Simulation summary

crystal & symmetry & case & theory & remark & result \\
\hline
cubic BaSi$_{2}$ & - & gallium atom occupying a silicon lattice site, 12.5% Ga & WC & - & calculated occupied-unoccupied gap 0.000 eV \\
tetragonal LaNiN & P4$_{2}$/mmc, no. 131 & - & PBEsol+DMFT & - & maximum dynamically screened moment of a d shell in the paramagnetic state 0.024 μB; max. instantaneous d moment 0.873 μB \\
tetragonal Sr$_{3}$Nb$_{2}$O$_{7}$ & I4/mmm, no. 139 & vanadium atom occupying a niobium lattice site, 1 in 4 & GAM & - & near-Fermi-level density of states (DOS, window half-width ≈ 0.4 eV) 0.238 states/eV per atom; spin polarisation of the electronic states near the Fermi level 12.06 %; net spin magnetization integrated over the cell 2.975 μB; highest spin magnetic moment among all atomic sites 2.178 μB \\
tetragonal Zn$_{4}$SnGeO$_{8}$ & I$\bar{4}$m2, no. 119 & bismuth atom occupying a zinc lattice site, 1 in 8 & DFT (PBEsol) & doubtful & energy of substitution 2.37 eV \\
rhombohedral Co$_{3}$Ni$_{2}$ & R$\bar{3}$m, no. 166 & (11$\bar{2}$0) face, 6.1 Å film & DFT (PBEsol) & - & average nearest-neighbor distance 2.356 Å; film thickness measured between the outermost atomic centers 4.715 Å; shortest interatomic contact 2.333 Å \\
TaRu2Pt & P4/mmm & neutral Ta-on-Pt antisite, 32-atom cell, from the pure elements & MACE-MPA-0 (machine-learned potential) & - & energy of formation 1.52 eV \\
triclinic Ga$_{7}$CuTe$_{9}$ & P1, no. 1 & close pair & DFT (PBEsol) & doubtful: the cells may differ in a second way, such as a distortion that only some of them made, so their differences needn't come from the stated change & defect–defect interaction energy (negative if attractive) -1.484 eV \\
Y$_{3}$Sc$_{7}$ & - & (100)-cut slab, about 8 Å thick ({110} on the underlying cubic axes) & LDA (VWN) & - & calculated bandgap 0.00 eV \\
HfZrGe2As2 & P4mm & neutral Hf-on-Zr antisite, 24-atom cell, from the pure elements & HSE06 hybrid DFT & doubtful: it includes the strain energy of another functional's geometry & energy of formation 0.32 eV \\
monoclinic ZrSSe & Pm, no. 6 & tantalum atom occupying a zirconium lattice site (next to 4 S and 2 Se), 1 in 8 & r2SCAN+D3(BJ) & - & energy of substitution 2.30 eV \\
tetragonal Au$_{8}$In & I4/mmm, no. 139 & - & r2SCAN meta-GGA & - & mean atomic volume 17.9 A^3/atom \\
hexagonal CaAl$_{2}$Si$_{2}$ & P6$_{3}$/mmc, no. 194 & neutral calcium vacancy, 30-atom cell & r2SCAN meta-GGA & - & near-Fermi-level density of states (DOS, window half-width ≈ 0.4 eV) 0.236 states/eV per atom \\